HSE06 on r2SCAN geometries gives an O atom (bonded to 4 In; 3.92 Å from the defect) at an O vacancy holding one H (charge -1; as H on metal; the missing O was bonded to 3 In; nearest metals In at 2.1 Å, In at 2.2 Å, In at 2.4 Å, Ga at 2.9 Å and In at 3.5 Å) in amorphous phase of In-Ga-Zn-O with 10:1:1 cation stoichiometry (remark: such values missed their lab check; a learned potential made the glass; it may ionize in a larger cell; metals trap two of the electrons, and in HSE06 such forms are almost never as stable as charge +1; includes a lasting rearrangement of the glass) a nuclear quadrupole coupling constant C_Q of ¹⁷O of 2.06 MHz. RPBE predicts that HfO<sub>2</sub> (space group P2<sub>1</sub>/c) (baddeleyite structure, axes a < b < c, β = 100°, in shear on (011) along [-100], other stresses relaxed) has a Cauchy shear stress at 1.4% shear strain of 1.36 GPa, a Cauchy shear stress at 3.5% shear strain of 3.43 GPa, a Cauchy shear stress at 5.2% shear strain of 5.15 GPa, a Cauchy shear stress at 6.1% shear strain of 6.00 GPa, a Cauchy shear stress at 7% shear strain of 6.85 GPa and a Cauchy shear stress at 8.8% shear strain of 8.35 GPa. DFT-PBEsol predicts that the fcc Ir(111)/S/fcc Ir(111) junction with 6.9 S atoms per nm² (listed from the bottom up, close-packed rows parallel, the two leads twinned) (remark: the same calculation in r2SCAN missed its lab check; an idealized interface; the parted faces rebuild) has a separation energy per unit area at the weakest plane of 2.69 J/m2. r2SCAN with semicore states gives an In atom (bonded to 5 O at 2.11 to 2.29 Å) in amorphous phase of In-Ga-Zn-O with 5:1:3 cation stoichiometry (defect-free, quenched sample 4) (remark: such values missed their lab check, which had only other elements; a learned potential made the glass) a ¹¹⁵In quadrupole coupling C_Q (eQV_zz/h) of -181 MHz.